Simulation summary

formula & space group & case & functional & temperature coefficient of resistivity (TCR) due to electron-phonon scattering at 300 K [% per K] \\
\hline
CuTiHf & P4/nmm & - & Ziman's formula (on r2SCAN's electron-phonon coupling, with PBEsol's spin-orbit correction) & 0.359 \\
Zr2Sb & I4/mmm & - & Ziman's formula (on r2SCAN's electron-phonon coupling, with PBEsol's spin-orbit correction) & 0.357 \\
ScZrNi2Sn2 & R3m & - & Ziman's formula (on r2SCAN's electron-phonon coupling, with PBEsol's spin-orbit correction) & 0.367 \\
Zr4HfN5 & I4/m & - & Ziman's formula (on r2SCAN's electron-phonon coupling, with PBEsol's spin-orbit correction) & 0.419 \\
Zr2HfC2 & C2/m & spin-orbit: if heavy & Ziman's formula (on r2SCAN's electron-phonon coupling, with PBEsol's spin-orbit correction) & 0.451 \\
Hf3CaO & Cmcm & - & Ziman's formula (on r2SCAN's electron-phonon coupling, with PBEsol's spin-orbit correction) & 0.363 \\
Mo4ZrHf & F-43m & - & Ziman's formula (on r2SCAN's electron-phonon coupling, with PBEsol's spin-orbit correction) & 0.371 \\
La3Ta2N6 & I4/mmm & - & Ziman's formula (on r2SCAN's electron-phonon coupling, with PBEsol's spin-orbit correction) & 0.421 \\
IrVHf & Cmcm & spin-orbit: if heavy & Ziman's formula (on r2SCAN's electron-phonon coupling, with PBEsol's spin-orbit correction) & 0.372 \\
HfScGe4 & Amm2 & - & Ziman's formula (on r2SCAN's electron-phonon coupling, with PBEsol's spin-orbit correction) & 0.367 \\
W3Ge4 & I4/mmm & - & Ziman's formula (on r2SCAN's electron-phonon coupling, with PBEsol's spin-orbit correction) & 0.369 \\
Pt7ScCa2As3 & I-4m2 & - & Ziman's formula (on r2SCAN's electron-phonon coupling, with PBEsol's spin-orbit correction) & 0.351 \\
BeLuGe & P-6m2 & - & Ziman's formula (on r2SCAN's electron-phonon coupling, with PBEsol's spin-orbit correction) & 0.397 \\
Ta2N & P-3m1 & - & Ziman's formula (on r2SCAN's electron-phonon coupling, with PBEsol's spin-orbit correction) & 0.391 \\
Ti2ZrHfP2 & I4mm & - & Ziman's formula (on r2SCAN's electron-phonon coupling, with PBEsol's spin-orbit correction) & 0.401 \\
ZrHf2C2 & R-3m & - & Ziman's formula (on r2SCAN's electron-phonon coupling, with PBEsol's spin-orbit correction) & 0.410 \\
PtTh3 & Cmcm & - & Ziman's formula (on r2SCAN's electron-phonon coupling, with PBEsol's spin-orbit correction) & 0.341 \\
Ti3HfN2 & Amm2 & - & Ziman's formula (on r2SCAN's electron-phonon coupling, with PBEsol's spin-orbit correction) & 0.439 \\
Au3YCa2 & Cmcm & spin-orbit: if heavy & Ziman's formula (on r2SCAN's electron-phonon coupling, with PBEsol's spin-orbit correction) & 0.346 \\
HfTa3Ga2 & Fmm2 & - & Ziman's formula (on r2SCAN's electron-phonon coupling, with PBEsol's spin-orbit correction) & 0.351 \\
WTaB2 & Amm2 & - & Ziman's formula (on r2SCAN's electron-phonon coupling, with PBEsol's spin-orbit correction) & 0.420 \\
Zn3Ta3N & Fd-3m & - & Ziman's formula (on r2SCAN's electron-phonon coupling, with PBEsol's spin-orbit correction) & 0.366 \\
AlW3 & Pm-3n & - & Ziman's formula (on r2SCAN's electron-phonon coupling, with PBEsol's spin-orbit correction) & 0.363 \\